Computed values

Within transition-state theory on ωB97M-V//r2SCAN+rVV10, the reaction O-H* + Ru(EtCp)2 → O-Ru(EtCp)* + EtCpH (Ru(EtCp)2 = bis(ethylcyclopentadienyl)ruthenium) at a full inhibitor layer of benzotriazole (bound by benzotriazole + OH* → C6H4N3* + H2O; 2.1 per nm²), less one molecule per cell, on amorphous SiO2 surface with an OH density of 4.1 nm⁻² (1.45 nm² cell, gas at 10 Pa) (remark: not checked against measurements; one patch of a glass that a learned potential made; the reference layer relaxed to a lower form; the slab has a lower form; with estimated vibrations) is found to have a base-10 logarithm of the per-site net rate in s⁻¹ at 150 °C, assuming no competing reactions of -13.8, a base-10 logarithm of the per-site net rate in s⁻¹ at 250 °C, assuming no competing reactions of -10.7 and a base-10 logarithm of the per-site net rate in s⁻¹ at 350 °C, assuming no competing reactions of -8.9.

Within transition-state theory on HSE06-D3(BJ)//r2SCAN+rVV10, RuO4 adsorbed on Si(110) slab with one H adsorbed on each Si atom of the top layer (1.25 nm² cell) (remark: not checked against measurements; a lower, reacted state exists; an electron probably moves on adsorption) is found to have an activation energy of non-dissociative desorption at 250 °C (Arrhenius) of 0.25 eV, a log10(k_des/s⁻¹) for molecular desorption at 150 °C of 11.8, a log10(k_des/s⁻¹) for molecular desorption at 250 °C of 12.4, a log10(k_des/s⁻¹) for molecular desorption at 350 °C of 12.8 and a log10(k_des/s⁻¹) for molecular desorption at 450 °C of 13.0.

The reaction Hf(NMe2)4 → C8H23HfN4* + H* (by C-H scission; Hf(NMe2)4 = tetrakis(dimethylamido)hafnium) at a full inhibitor layer of aniline (bound by aniline → C6H6N* + ½ H2; 2.7 per nm²) on clean (110) surface of tungsten (1.48 nm² cell) was studied in r2SCAN+rVV10 (remark: an unconfirmed saddle; the inhibitors move aside, over an unknown barrier), where its Bader net atomic charge of the reacting W at the saddle point equals 0.19 e, its Bader net atomic charge of the reacting C at the saddle point equals 0.32 e and its Bader net atomic charge of the reacting H at the saddle point equals -0.26 e.

The reaction Ru(PhEt)(Et-chd·H)* + H2 → RuH(PhEt)* + Et-chd·H2 on noncrystalline HfO2 having OH at an areal density of 6.7 per nm², plus the surface species produced by O-H* + Ru(PhEt)(Et-chd) → O-Ru(PhEt)(Et-chd·H)* (1.19 nm² cell, gas at 10 Pa) was studied in transition-state theory on optB88-vdW//r2SCAN+rVV10 (remark: not checked against measurements; a lower path may exist; one patch of a glass that a learned potential made; the precursor's own reaction is doubtful; the saddle may be that of another motion), where its base-10 logarithm of the per-site net rate in s⁻¹ at 150 °C, assuming no competing reactions equals -7.3, its base-10 logarithm of the per-site net rate in s⁻¹ at 250 °C, assuming no competing reactions equals -5.3, its base-10 logarithm of the per-site net rate in s⁻¹ at 350 °C, assuming no competing reactions equals -4.0 and its base-10 logarithm of the per-site net rate in s⁻¹ at 450 °C, assuming no competing reactions equals -3.0.

The reaction MoO2Cl2 → MoO2Cl* + Cl* at a full inhibitor layer of (dimethylamino)dimethyl(3,3,3-trifluoropropyl)silane (bound by SiMe2(C2H4CF3)(NMe2) → SiC7H15NF3* + ½ H2; 2.0 per nm²) on clean (110) surface of molybdenum (1.54 nm² cell, gas at 10 Pa) was studied in transition-state theory on rev-vdW-DF2//r2SCAN+rVV10 (remark: not checked against measurements; an upper limit; other bonds change too; the adsorbed precursor is ionized, so this holds only at about one per cell; the inhibitors move aside, over an unknown barrier; with estimated vibrations), where its base-10 logarithm of the per-site net rate in s⁻¹ at 250 °C, assuming no competing reactions equals 4.2, its base-10 logarithm of the per-site net rate in s⁻¹ at 400 °C, assuming no competing reactions equals 4.2 and its base-10 logarithm of the per-site net rate in s⁻¹ at 550 °C, assuming no competing reactions equals 4.1.

The reaction Ru(tmm)(CO)3 → Ru(tmm)(CO)2* + CO* (Ru(tmm)(CO)3 = tricarbonyl(trimethylenemethane)ruthenium) at a full inhibitor layer of isopropanol (bound by iPrOH → C3H7O* + ½ H2; 3.4 per nm²) on clean (111) surface of copper (1.48 nm² cell) was studied in r2SCAN+rVV10 (remark: the inhibitors move aside, over an unknown barrier), where its Bader net atomic charge of the reacting Cu at the saddle point equals 0.12 e, its Bader net atomic charge of the reacting Ru at the saddle point equals 0.74 e and its Bader net atomic charge of the reacting C at the saddle point equals 0.68 e.

The reaction Co(C5H5)* + H2 → CoH* + CpH on Cu2O(100) with 5.6 bridging OH per nm² (a model of copper's native oxide), carrying the product of O-H* + CoCp2 → O-Co(C5H5)* + CpH (1.43 nm² cell, gas at 10 Pa) was studied in transition-state theory on HSE06-D3(BJ)//r2SCAN+rVV10 (remark: not checked against measurements; a bond of the adsorbed molecule is much longer than in the gas; a spin crossing wasn't calculated; its electronic state is in doubt; the precursor's own reaction is doubtful), where its base-10 logarithm of the per-site net rate in s⁻¹ at 150 °C, assuming no competing reactions equals -15.7, its base-10 logarithm of the per-site net rate in s⁻¹ at 250 °C, assuming no competing reactions equals -11.4, its base-10 logarithm of the per-site net rate in s⁻¹ at 350 °C, assuming no competing reactions equals -8.7 and its base-10 logarithm of the per-site net rate in s⁻¹ at 450 °C, assuming no competing reactions equals -7.0.

Tricarbonyl(trimethylenemethane)ruthenium adsorbed on a full inhibitor layer of (3-aminopropyl)triethoxysilane (bound by APTES → SiC9H22NO3* + ½ H2; 1.3 per nm²) on clean (0001) surface of ruthenium (1.57 nm² cell, gas at 10 Pa) was studied in transition-state theory on r2SCAN+rVV10 (remark: not checked against measurements; it binds more strongly between the inhibitors; with estimated vibrations), where its log10 of the equilibrium fractional coverage by the intact molecule at 250 °C, ignoring reactions equals -8.6.

Within transition-state theory on rev-vdW-DF2//r2SCAN+rVV10, tetrakis(dimethylamido)hafnium adsorbed on a full inhibitor layer of butanethiol (bound by BuSH → C4H9S* + H*; 2.5 per nm²), less one molecule per cell, on clean TiC(100) surface (1.21 nm² cell, gas at 10 Pa) (remark: not checked against measurements; crowded by its periodic images; with estimated vibrations) is found to have a log10 of the equilibrium fractional coverage by the intact molecule at 250 °C, ignoring reactions of -1.6.

Within transition-state theory on HSE06-D3(BJ)//r2SCAN+rVV10, the reaction RuCp2 → Ru(C5H5)* + C5H5* (RuCp2 = bis(cyclopentadienyl)ruthenium) on hydroxylated wurtzite ZnO(0001), with 5.6 bridging OH per nm² (1.08 nm² cell, gas at 10 Pa) (remark: r2SCAN+rVV10 missed its lab check on sticking probabilities; crowded by its periodic images; from a constrained structure, not a true saddle; the polar slab has an unscreened field; the product can fall back, so it assumes a further step that takes 1 s; with estimated vibrations) is found to have a base-10 logarithm of the per-site net rate in s⁻¹ at 150 °C, assuming no competing reactions of -19.5, a base-10 logarithm of the per-site net rate in s⁻¹ at 250 °C, assuming no competing reactions of -18.4, a base-10 logarithm of the per-site net rate in s⁻¹ at 350 °C, assuming no competing reactions of -17.6 and a base-10 logarithm of the per-site net rate in s⁻¹ at 450 °C, assuming no competing reactions of -17.1.

Within optB88-vdW//r2SCAN+rVV10, the reaction [C6H13S]* + Mo(CO)6 → [C6H13S]Mo(CO)5* + CO at a full inhibitor layer of hexanethiol (bound by HexSH → C6H13S* + ½ H2; 5.6 per nm²), less one molecule per cell, on clean TiN(100) surface (1.78 nm² cell) (remark: not checked against measurements; other bonds change too) is found to have a reaction energy from the separated reactants to the adsorbed products of 1.97 eV and a net reaction energy with reactants and products at infinite separation of 1.60 eV.

Within transition-state theory on optB88-vdW//r2SCAN+rVV10, tetrakis(dimethylamido)hafnium adsorbed on a full inhibitor layer of phenol (bound by phenol → C6H5O* + H*; 1.7 per nm²), less one molecule per cell, on NH2/NH-terminated amorphous Si3N4 (4.3 NH2/nm², 4.3 NH/nm²) (1.16 nm² cell) (remark: not checked against measurements; one patch of a glass that a learned potential made; the slab has a lower form; with estimated vibrations) is found to have an activation energy of non-dissociative desorption at 250 °C (Arrhenius) of 1.31 eV, a log10(k_des/s⁻¹) for molecular desorption at 150 °C of 7.4, a log10(k_des/s⁻¹) for molecular desorption at 250 °C of 10.4 and a log10(k_des/s⁻¹) for molecular desorption at 350 °C of 12.4.

Within transition-state theory on optB88-vdW//r2SCAN+rVV10, the reaction Ru(C5H5)(CO)2* + H2 → RuH(CO)2* + CpH on amorphous Ta2O5 with 4.7 OH/nm² after CpRu(CO)2Et reacts as O-H* + RuCpEt(CO)2 → O-Ru(C5H5)(CO)2* + C2H6 (1.27 nm² cell, gas at 10 Pa) (remark: not checked against measurements; a higher saddle may lie on the way; one patch of a glass that a learned potential made; other bonds change too; the slab has a lower form) is found to have a base-10 logarithm of the per-site net rate in s⁻¹ at 150 °C, assuming no competing reactions of -13.9, a base-10 logarithm of the per-site net rate in s⁻¹ at 250 °C, assuming no competing reactions of -10.8, a base-10 logarithm of the per-site net rate in s⁻¹ at 350 °C, assuming no competing reactions of -8.7 and a base-10 logarithm of the per-site net rate in s⁻¹ at 450 °C, assuming no competing reactions of -7.2.

The reaction Ru(chd)(CO)3 → RuC9H8O3* (in which its C bonds to the surface's N; Ru(chd)(CO)3 = tricarbonyl(1,3-cyclohexadiene)ruthenium) on bare cubic TaN(100), distorted (1.54 nm² cell, gas at 10 Pa) was studied in transition-state theory on optB88-vdW//r2SCAN+rVV10 (remark: r2SCAN+rVV10 missed its lab check on sticking probabilities; a structure isn't fully relaxed; its electronic state is in doubt; the ideal slab's distortion is peculiar to this cell; the product can fall back, so it assumes a further step that takes 1 s; with estimated vibrations), where its base-10 logarithm of the per-site net rate in s⁻¹ at 150 °C, assuming no competing reactions equals -3.2, its base-10 logarithm of the per-site net rate in s⁻¹ at 250 °C, assuming no competing reactions equals -2.2, its base-10 logarithm of the per-site net rate in s⁻¹ at 350 °C, assuming no competing reactions equals -1.5 and its base-10 logarithm of the per-site net rate in s⁻¹ at 450 °C, assuming no competing reactions equals -1.0.

Within rev-vdW-DF2//r2SCAN+rVV10, the reaction Ru(EtCp)2 → Ru(EtCp)* + EtCp* (Ru(EtCp)2 = bis(ethylcyclopentadienyl)ruthenium) on bare Rh(111) (0.99 nm² cell) (remark: not checked against measurements; its electronic state is in doubt; r2SCAN+rVV10's magnetism here may be an artefact) is found to have an energy of the adsorbed products relative to the separated reactants, with surface annealing of -2.96 eV.

The reaction Ru(dmbd)(CO)3 → Ru(dmbd)(CO)2* + CO (Ru(dmbd)(CO)3 = tricarbonyl(2,3-dimethylbutadiene)ruthenium) on (0001) facet of hexagonal La2O3 bearing 10.0 hydroxyl (OH) groups per square nanometer (1.20 nm² cell) was studied in ωB97M-V//r2SCAN+rVV10 (remark: not checked against measurements; the slab has a lower form; the surface has many forms, and lower ones may exist), where its reaction energy from the separated reactants to the adsorbed products equals -0.37 eV, its net reaction energy with reactants and products at infinite separation equals -0.11 eV and its ΔE_des (gaseous product) equals 0.26 eV.

Within transition-state theory on ωB97M-V//r2SCAN+rVV10 (no better than guessing on published processes), the initial uptake of tricarbonyl(2,3-dimethylbutadiene)ruthenium with no inhibitor on Si(100)-(2×1), with one OH and one H on each dimer, and every OH on the same side of the row versus methylated amorphous SiO2 (a model of SiOCH), with 2.8 Si-CH3 and 1.4 OH per nm² (precursor at 10 Pa) (remark: r2SCAN+rVV10 missed its lab check on sticking probabilities; first steps on ideal surfaces, not a film's selectivity; one patch of a glass that a learned potential made; the limits are for a further step that takes 1 s or no time; the slab may have a lower form; this approach missed its lab check on selectivity; uptake on SiOCH may be too low) is found to have a lower limit of log10 of the uptake rate on hydroxylated Si over that on SiOCH (250 °C) of -2.9, a lower limit of log10 of the uptake rate on hydroxylated Si over that on SiOCH (350 °C) of -2.2, a upper limit of log10 of the uptake rate on hydroxylated Si over that on SiOCH (250 °C) of -1.3 and a upper limit of log10 of the uptake rate on hydroxylated Si over that on SiOCH (350 °C) of 0.6.